First-principles data

Formula	Symmetry	Case	Functional	Remark	Result
surface step SiH4* + F* → SiH3* + HF* on ZrSi2(021) (Si termination, cell setting c < a < b)	-	-	r²SCAN+rVV10//rev-vdW-DF2	the same calculation in rev-vdW-DF2 missed its lab check; only an estimate, as no saddle converged	activation barrier from the separately adsorbed reactants 1.04 eV
amorphous In-Ga-Zn oxide (In:Ga:Zn = 3:1:1)	-	In atom (bonded to 6 O at 2.13 to 2.24 Å), defect-free, quenched sample 8	HSE06 on r²SCAN geometries	such values missed their lab check, which had only other elements; a learned potential made the glass	quadrupole coupling C_Q of ¹¹⁵In 168 MHz
AlN	-	nearest-neighbor C_N–Li_Al pair, charge -2, spin 1/2, about C3v symmetry, nucleus: Al with 1 C at 1.89 Å and 3 N at 1.89 to 1.94 Å, 1.89 Å from the atom with the most spin, mean of 3 alike	r²SCAN on HSE06 geometries	-	quadrupole coupling eQVzz/h of ²⁷Al -10.1 MHz; net spin on the atom (in its Voronoi cell) 0.009 electrons
reaction Al(iPr-amd)(CH3)* → Al(CH3)* + iPr-amd* on Al/Cu-terminated θ-CuAl2(101)	-	iPr-amd: N,N'-diisopropylacetamidinate	optB88-vdW//rev-vdW-DF2	this method puts whole depositions too far uphill	reaction energy (each species adsorbed separately) 0.49 eV
Al(111) (clean)	-	band of the skeletal bend at C bonded to Al and O (mixed with the skeletal bend at Al bonded to 9 Al and C; motion of the slab's own bonds; one mode per cell) at the reacting site after the step Mo(CO)6 → Mo(CO)5* + CO*, cell area 1.1 nm²	r²SCAN+rVV10	not checked against measurements; the product may have lower forms	infrared intensity (per cell, field normal to the surface) 0.0 km/mol
ZrSSe on ZrSe2 with the Se plane at the interface (Se-Zr-S upward), AbC BcA stacking	-	stacking notation starts at the bottom, capitals mark anions, common in-plane lattice imposed on the layers	optB86b-vdW	not checked against measurements	valence band maximum relative to the vacuum above -5.584 eV; conduction band minimum relative to the vacuum above -5.358 eV
FE Hf0.5Zr0.5O2(111) (Pca2_1) between (111)-oriented platinum plates with no voltage across them	-	6 cation planes thick, ordered alloy, fcc Pt strained to fit the film, abrupt single-domain model, polarization counted from cubic fluorite, with 1/2 H added for each outermost cation at its top interface	RPBE on r²SCAN+rVV10 geometries	not checked against measurements; an electrode reconstructed; such voltages were far off in lab checks, mostly with the wrong sign	built-in voltage (top electron barrier minus bottom, at zero displacement field) -0.23 V
H-saturated Si(100)-2×1 (two H per dimer, one on each Si)	-	reaction Si-H* + Ta(NtBu)(NEt2)3 → Si-Ta(NtBu)(NEt2)2* + HNEt2 (ligand exchange on a hydrogen-ended surface), 1.18 nm² supercell	HSE06-D3(BJ)//r²SCAN+rVV10	not checked against measurements	overall barrier (largest rise from any state to a later one, desorption included) 0.79 eV
gallium zinc oxide (amorphous, 1 Ga per 2 Zn)	-	O atom (bonded to 1 Ga and 3 Zn at 1.88 to 2.15 Å) (the lower in coupling of 2 such), defect-free, melt-quenched sample 3	HSE06 on r²SCAN geometries	such values missed their lab check; a learned potential made the glass	quadrupole coupling C_Q of ¹⁷O -2.75 MHz
bare bixbyite Sc2O3(111)	-	ligand transfer O* + SF4 → O-SF3* + F*, which hands F to a top Sc atom (originally bonded to 5 O), 1.67 nm² cell	rev-vdW-DF2//r²SCAN+rVV10	not checked against measurements; a barrierless path may exist; the ligand ends on another atom	activation barrier (from the adsorbed state) 0.05 eV; transition-state energy (relative to the separated reactants) -0.88 eV; reverse barrier 0.77 eV
sulfur-doped cubic BN (space group F-43m), 1.56% N-site substitution, 1.3×10²¹ cm⁻³	-	periodically doped with neutral impurities, r2SCAN cell parameters from before doping, excluding SOC	HSE06 on r²SCAN geometries	not checked against measurements	number of free electrons per dopant 1; calculated band gap of the undoped host 5.786 eV
hydroxylated (0001) surface of α-quartz SiO2 with 9.7 geminal silanol groups nm⁻²	-	etch step (*O)2SiF2 + HF(g) + NH3(g) → (*O)SiF3 + *OH + NH3(g) (HF breaking the Si-O back bond, with NH3 as the proton's relay), 1.44 nm² surface cell	r²SCAN+rVV10	not checked against measurements	co-adsorption energy of both molecules before reaction (negative if bound) -1.56 eV; reaction energy (from the separated reactants to the separated products) -0.09 eV; reaction energy (from the separated reactants to the separated products, at the best site found) -0.45 eV; reaction energy (from the separated reactants to the adsorbed products, before desorption) -0.75 eV
one additional C atom incorporated in an amorphous Ru72B28 matrix	-	one cell, maximum saddle on the easiest long-range path, surrounding Ru at 1.87, 1.91, 1.96, 2.22 Å, zero-point energy excluded	RPBE on rescaled r²SCAN geometries	not checked against measurements; a most stable site has a host atom moved to another place, and a lower one may have been missed; for H in metallic glasses such barriers are mostly above the measured ones; a learned potential made the glass	activation energy of diffusion 1.38 eV
bare Mo(100)	-	recoil ejection of Mo from the surface, kick 25° from the outward normal at a random open azimuth to the Mo atom, which has 9 Mo-Mo bonds to the surface and is outermost, 0.79 nm² cell at 0 K, one trajectory after a recoil of 8.699 eV	r²SCAN molecular dynamics	-	rise of the Mo (at 148.22 fs) 3.55 Å; rise of the Mo (at 186.66 fs) 4.03 Å; rise of the Mo (at 235.38 fs) 4.50 Å
ZnTe (F-43m) with N on 6.25% of the Te sites (1.1×10²¹ cm⁻³)	-	periodic array of neutral dopants, at the undoped r2SCAN+rVV10 lattice, no spin-orbit coupling	HSE06 on r²SCAN geometries	not checked against measurements	Fermi level below the valence band edge (undoped host with as many holes in rigid bands) 0.255 eV; density of states at the Fermi level (undoped host with as many holes in rigid bands) 6.8e+21 per eV per cm³
MoC	P-6m2, no. 187	Ti diffusing interstitially	RPBE on r²SCAN geometries	not checked against measurements	migration barrier (within the (001) plane) 2.00 eV; migration barrier (in all three dimensions) 2.63 eV; solution energy at the highest saddle (against bulk Ti) 9.06 eV; energy of the true interstitial above the lowest form, where it takes a host atom's site 0.01 eV; migration barrier as a true interstitial, never resting on a host atom's site 1.99 eV
amorphous InGaZnO_x (In/Ga/Zn molar ratio 2/1/3)	-	Zn atom (bonded to 4 O; 3.77 Å from the defect) at an O vacancy with one H 3.7 Å away (charge +1; as H on metal; the missing O was bonded to 3 In and 2 Zn; the metals nearest to the vacant site are Zn at 2.2 Å, In at 2.2 Å, In at 2.3 Å, In at 2.5 Å and Zn at 2.5 Å)	HSE06 on r²SCAN geometries	such values missed their lab check; a learned potential made the glass	quadrupole coupling C_Q of ⁶⁷Zn -18.3 MHz
cubic Y2O3	Ia-3, no. 206	Sb_Y, Y site with O coordination number 6 and average bond distance 2.28 Å, supercell moment 0 μB for charge -2, 1 μB for charge -3	hybrid DFT (HSE06)	it has rearranged away from the named sites; one charge is never the lowest (negative U); such values missed their lab check	relaxation energy (charge -2, from the geometry of charge -3) 1.99 eV
PtSi	Pnma, no. 62	off-center O on Si's site	DFT (PBEsol)	the crystal distorts easily, so it may depend on the cell; may depend on the cell's size; only metastable, as the same atoms are lower as a pair	relaxation volume (192-site supercell) -0.1 Å³; distance from the defect atom to the nearest Si atom 1.72 Å; displacement of the O defect atom from the center of its site 1.10 Å; Bader charge of the O defect atom -1.55 e
interstitial H in amorphous In-Si-Zn-O with an In:Si:Zn atomic ratio of 3:1:2	-	number of atoms: 145, sample index: 4	HISS	a learned potential made the glass; not checked against measurements	transition level below conduction band (+1/-1, between each charge's most stable site, counting only the hydride at -1) -0.34 eV; transition level below conduction band (+1/-1, between each charge's most stable site) -0.16 eV
nitrogen dangling bond with three Ga neighbours plus an added F atom, near the interface of SiO2 grown on the polar faces of GaN	-	N-face GaN(000-1)/SiO2, interface no. 2, 1.1 Å on the GaN side	HISS	one site in one model; one charge is only metastable; a lower structure may be missing; the carrier is trapped on other atoms nearby; the same calculation in HSE06 missed its lab check	transition level above valence band of GaN (+2/+1) -0.37 eV
rhombohedral LaAlO3	R-3c	Hf on Al's site next to a vacancy of La, charge -2, atom: O with 2 Al at 1.87 to 1.88 Å and 3 La at 2.59 to 2.66 Å, 2.7 Å from the defect	PBEsol ΔSCF on r²SCAN geometries	such values missed their lab check	core-level O 1s binding-energy shift (relative to the perfect crystal) -0.49 eV
WC	P-6m2, no. 187	Cl_i, most stable configuration, Cl chemical potential from HCl (reactant) and H2 (product)	PBEsol on rescaled r²SCAN geometries	not checked against measurements; the small cell strains the interstitial, raising its energy	solution energy (without zero-point energy) 9.12 eV; solution energy (with zero-point energy from r2SCAN) 9.14 eV
cyclo[CH(SiH3)CHCHCHCH]* → (Cp)* + SiH3* on the Ni/Si-terminated NiSi(010) surface (axes b < a < c)	-	-	r²SCAN+rVV10//rev-vdW-DF2	not checked against measurements; a pose with a barely broken bond is lower	reaction energy (each species adsorbed separately) -0.02 eV